DFT results

| Compound | Space group | Case | Method | Remark | Result |
|---|---|---|---|---|---|
| beta-Si3N4 | P63/m, no. 176 | (O_N–P_Si) defect complex, charge +1, spin 1/2, on the N site with 3 Si at a mean 1.73 Å, about Cs symmetry, nucleus: Si with 4 N at 1.70 to 1.78 Å, 2.89 Å from the atom with the most spin, mean of 2 alike | HSE06 | this charge is never the stable one; the isotropic part lacks core polarization | smallest-magnitude principal value of the ²⁹Si hyperfine tensor 2.47 MHz; ²⁹Si A-tensor principal component of second-largest magnitude 3.74 MHz; largest-magnitude principal value of the ²⁹Si hyperfine tensor 4.00 MHz |
| bare Cu(111) | - | reaction Ru(EtCp)2 → C14H17Ru* + H* (by C-H scission; Ru(EtCp)2 = bis(ethylcyclopentadienyl)ruthenium) at a full inhibitor layer of pyrrole (bound by pyrrole → C4H4N* + ½ H2; 4.0 per nm²), 1.48 nm² cell, gas at 10 Pa | transition-state theory on optB88-vdW//r2SCAN+rVV10 | not checked against measurements; a product has no bond to the surface, and might desorb; with estimated vibrations | decadic logarithm of the reverse reaction rate constant, k in s⁻¹, at 250 °C 5.5 |
| zinc-blende GeSi | F-43m | Ca on Si's site, in the growth that favours it most, with chemical potentials relative to the elements of -1.65 eV for Ca and 0 eV for Si | r2SCAN with HSE06 band edges | not converged with the cell's size; not checked against measurements | charge-state +1 formation energy (EF at the VB maximum) 3.66 eV; charge-state 0 formation energy (EF at the VB maximum) 3.90 eV; charge-state -1 formation energy (EF at the VB maximum) 4.45 eV; charge-state -2 formation energy (EF at the VB maximum) 5.17 eV; formation energy with the Fermi level at midgap 3.90 eV |
| amorphous In-Ga-Zn oxide (In:Ga:Zn = 4:2:3) | - | In atom (bonded to 5 O; 3.57 Å from the defect) at an O vacancy (charge 0; the missing O was bonded to 2 In and 1 Ga; nearest metals Ga at 1.4 Å, In at 1.8 Å, In at 2.3 Å, Zn at 2.7 Å and Zn at 3.4 Å) | HSE06 on r2SCAN geometries | such values missed their lab check, which had only other elements; a learned potential made the glass; the sign means little, as η is near 1 | ¹¹⁵In NMR quadrupolar coupling parameter C_Q 175 MHz |
| a free-standing (-111) film of 2 cation layers cut from monoclinic (P21/c) Hf0.5Zr0.5O2 | - | Hf and Zr in alternate planes, with 4 × (O replaced by 2 F) on each face per 44 Å² cell | r2SCAN+rVV10 | the same calculation in HSE06 missed its lab check; it may have no barrier to the lower form; only metastable; the k-mesh can miss a band edge | ionization energy (IE) from the bulk VBM to the higher of the two faces' vacuum levels 10.22 eV; E_vac − E_VBM(bulk) on the side with the lower vacuum level 9.67 eV |
| diamond-cubic Ge | Fd-3m, no. 227 | (Ga_Ge–Vac_Ge) defect complex, net spin 0 μB at charge -1 and 1 μB at charge -2 | HSE06 | the spin is unsure; depends on the cell's size | (−/2−) CTL above the VBM 0.37 eV; (−/2−) CTL below the CBM 0.42 eV |
| single Ag adatom on 4H-SiC(0001), with one H on each top Si atom | - | unreacted with the surface | r2SCAN+rVV10 | this method missed its lab check | energy required to remove the adatom from the surface to vacuum as a free atom 0.37 eV |
| GeH4 + HCl → GeH3Cl + H2 (gas-phase protonolysis) | - | - | PBE0-D3(BJ)//ωB97X-D3(BJ) | - | ΔrH(298 K) -52.8 kJ mol⁻¹ |
| gaseous Mn(iPr-amd) | - | name: (N,N'-diisopropylacetamidinato)manganese | ωB97M-V//ωB97X-D3(BJ) | - | Mn 4s character of the excess-electron orbital in the relaxed anion 68 %; Mn 3d character of the excess-electron orbital in the relaxed anion 7 %; excess-electron orbital weight outside the occupied free-atom shells (relaxed anion) 17 %; RMS radius of the excess-electron orbital in the relaxed anion 2.6 Å |
| gas-phase reaction Rh(EtCp)(chd) → Rh(chd) + EtCp | - | chd: 1,3-cyclohexadiene | a collision-limit estimate on CCSD(T)//PBE0-D3(BJ) | not checked against measurements; a structure keeps a stray imaginary mode | common logarithm of an upper bound on the high-pressure-limit rate constant in s⁻¹ at 200 °C -30.9; common logarithm of an upper bound on the high-pressure-limit rate constant in s⁻¹ at 300 °C -21.8; common logarithm of an upper bound on the high-pressure-limit rate constant in s⁻¹ at 400 °C -15.4 |
| Si–C bond cleavage by aqueous OH⁻ in the low-k organosilicate cluster model SiF3-CH3 | - | 2 further explicit waters, etchant at 1 mol/L, associative path | DLPNO-CCSD(T)/CBS//B3LYP-D4 plus ωB97M-V/SMD solvation | this method missed its lab check | Gibbs energy of activation at 25 °C taken as the largest increase from the reactants or any preceding minimum 150.5 kJ mol⁻¹; lg(k/s⁻¹) per bond from Eyring theory at 25 °C and c(etchant) = 1 mol/L -13.6 |
| elementary step CH2NH* + * → CH2* + NH* on Si-terminated TiSi2(111) in the C54 phase | - | - | rev-vdW-DF2 | this method missed its lab check | forward barrier Ea,fwd, referenced to the adsorbed reactant 1.21 eV; ETS relative to the gas-phase reactant -0.56 eV |
| HfO2 in space group Pca2₁ (No. 29) | - | (011) film at -2% biaxial strain, uniform polarization reversal with the polar and spacer layers swapping roles | r2SCAN | the same calculation in r2SCAN+rVV10 missed its lab check; real films switch at far lower fields | theoretical intrinsic coercivity from the steepest slope of the polarization-reversal path, forward 18.1 MV/cm; Ec,int from the path's maximum slope, backward direction 18.7 MV/cm |
| V_O in a-Ga-Zn-O (Ga:Zn = 2:1) | - | - | HISS | a learned potential made the glass; not checked against measurements | sample-to-sample standard deviation of the long-range migration barrier out of the deepest site, charge state +2 0.30 eV |
| Si(110), with one H on each top Si atom | - | etch step (*Si)(*SiH)2SiF + HF(g) → (*Si)(*SiH)SiF2 + *SiH2 (HF breaking the Si-Si chain bond), 1.25 nm² cell | HSE06-D3(BJ)//r2SCAN+rVV10 | not checked against measurements | reactant adsorption energy (negative if bound) -0.26 eV; ΔE (separated reactants → product) -0.23 eV |
| wurtzite AlN | P63mc | vacancy of Al, charge 0, spin 3/2, about C3v symmetry, nucleus: N with 3 Al at 1.86 to 1.88 Å, with the most spin, mean of 3 alike | r2SCAN on HSE06 geometries | in a test radical the isotropic part was over 25% off the all-electron value | isotropic ¹⁴N hfcc 16.4 MHz; ¹⁴N dipolar HFCC A_dip (A∥ = A_iso + 2A_dip) 10.6 MHz |